6-atom Nb cluster on bare β-Si₃N₄(0001), most stable configuration found, no reaction with the surface by r2SCAN+rVV10 (remark: this method missed its lab check; an atom lies within the surface; rests on an intact structure that is metastable against reacting with the surface; the surface is metastable, as it has a lower form) => binding energy per atom against isolated adatoms (positive if bound) -0.56 eV, energy to detach one atom as an isolated adatom -1.34 eV
adsorbed W3 cluster on fully passivated Si(100)-(2×1) with one Si–OH and one Si–H bond per dimer and every OH on the same side of the dimer row, most stable structure found, including reactions with the surface by rev-vdW-DF2 (remark: the same calculation in r2SCAN+rVV10 missed its lab check; may include a change of the surface itself; an atom lies within the surface; includes the cost of raising sunken adatoms to the surface; it reacts with the surface, and a lower structure may well be missing) => binding energy per atom against isolated adatoms (positive if bound) 0.56 eV
Nb_6 cluster supported on a MoTe₂ monolayer, most stable configuration found, no reaction with the surface by rev-vdW-DF2 (remark: the same calculation in r2SCAN+rVV10 missed its lab check; rests on an intact structure that is metastable against reacting with the surface) => binding energy per atom against isolated adatoms (positive if bound) 2.64 eV, energy to detach one atom as an isolated adatom 3.38 eV, energy to split into adsorbed clusters of 4 and 2 atoms 4.74 eV
cluster of 2 Mn atoms on α-cristobalite SiO₂(101) terminated by 2.4 OSi(CH3)3 and 2.4 OH groups per square nanometer, most stable configuration found, no reaction with the surface by r2SCAN+rVV10 (remark: this method missed its lab check; an atom lies within the surface; may include a change of the surface itself; rests on an intact structure that is metastable against reacting with the surface) => binding energy per atom against isolated adatoms (positive if bound) 0.32 eV, energy to detach one atom as an isolated adatom 0.64 eV
Re 5-mer on monolayer hexagonal BN, most stable configuration found, no reaction with the surface by PBEsol (remark: the same calculation in r2SCAN+rVV10 missed its lab check) => binding energy per atom against isolated adatoms (positive if bound) 4.59 eV, energy to detach one atom as an isolated adatom 6.63 eV, energy per atom relative to the bulk metal 4.10 eV, binding energy per atom against free atoms (positive if bound) 4.69 eV, energy to split into adsorbed clusters of 3 and 2 atoms 6.88 eV
a 6-atom Pt cluster on bare wurtzite ZnO(10-10), lowest form found, unreacted with the surface by rev-vdW-DF2 (remark: the same calculation in r2SCAN+rVV10 missed its lab check; the intact adatom is only metastable; rests on an intact structure that is metastable against reacting with the surface) => binding energy per atom against isolated adatoms (positive if bound) 1.45 eV, energy to detach one atom as an isolated adatom 2.00 eV
tin cluster (n = 2) on a bare RuAl(110) substrate, most stable configuration found, no reaction with the surface by r2SCAN+rVV10 (remark: this method missed its lab check; the program warned about an electronic state; the slab's magnetism may be an artefact) => binding energy per atom against isolated adatoms (positive if bound) -0.06 eV, energy to detach one atom as an isolated adatom -0.13 eV, binding energy per atom against free atoms (positive if bound) 4.58 eV